[r2SCAN+rVV10] Sm on the Hf sublattice at the 180° domain boundary on (010) in polar orthorhombic Hf0.5Zr0.5O2 (Pca2_1, No. 29), for a defect in the -1 charge state at (0, 0, 0) of the nonpolar parent cell, one per 53 Å² of Pbca-like wall, tetragonal distortion inverted, polar layers in registry, cation layers alternating along c: shortest Sm bond length at the most stable site at the domain wall = 2.20 Å, Bader charge on Sm at the lowest-energy domain-wall site = 2.20 e, shortest bond length of Sm in the energetically favoured domain = 2.20 Å, Bader charge on Sm in the energetically favored domain = 2.20 e
[HSE06-D3(BJ)//r2SCAN+rVV10] chlorinated (-111)-oriented slab of monoclinic HfO2 with 9.2 × 10¹⁴ chlorine atoms per cm², reaction Hf* + 4 Cl* + 2 CO(g) → Hf vacancy + HfCl4(CO)2(g) at a top Hf atom (originally bonded to 4 O and 3 Cl), lateral cell area of 1.31 nm² (remark: not checked against measurements; includes the strain of a crowded layer; may include a rearrangement of the surface): total reaction energy per atom removed = 1.34 eV
[r2SCAN-D4//ωB97X-D3(BJ)] the gas-phase dissociation MnH(CO) → Mn(CO) + H (remark: not checked against measurements; a ligand is only loosely held, with no true bond): ΔE_diss(0 K) = 3.15 eV
[r2SCAN+rVV10] NF3 on amorphous InGaZnO4 with 6.9 OH/nm², not dissociated, surface concentration 0.86E14 cm-2 (remark: not checked against measurements; one small patch, and a learned potential made the glass; the surface is metastable, as it has a lower form; at best metastable, as a reacted form is lower in r2SCAN+rVV10): adsorption energy (negative if bound) = -0.38 eV
[RPBE + defect scattering theory] Os2Al3 [I4/mmm], off-center N on Os's site (remark: not checked against measurements; spin-orbit coupling would change it): Tr(Δρ_0)/(3c) (c → 0) = 65.0 μΩ cm per at.%
[r2SCAN + SOC] YIr4B4 [P4_2/n], structure optimized with r2SCAN: (ρ₀λ)_a, constant mean free path = 60.1 ×10⁻¹⁶ Ω m², c-axis ρ₀λ figure of merit in the constant-mean-free-path approximation = 17.1 ×10⁻¹⁶ Ω m², ρλ (constant λ, from direction-averaged σ) = 32.7 ×10⁻¹⁶ Ω m²
[r2SCAN+rVV10] one Y atom on free-standing monolayer h-BN with a single B vacancy, at the transition state for passing through: E_def of the sheet = 2.49 eV
[ωB97X-D3(BJ)] gaseous GaClI2⁺, doublet, cation of: chlorodiiodogallium: mode 1 harmonic frequency (6 modes sorted low to high) = 78 cm⁻¹, mode 2 harmonic frequency (6 modes sorted low to high) = 96 cm⁻¹, mode 3 harmonic frequency (6 modes sorted low to high) = 96 cm⁻¹, mode 4 harmonic frequency (6 modes sorted low to high) = 212 cm⁻¹, mode 5 harmonic frequency (6 modes sorted low to high) = 240 cm⁻¹, mode 6 harmonic frequency (6 modes sorted low to high) = 521 cm⁻¹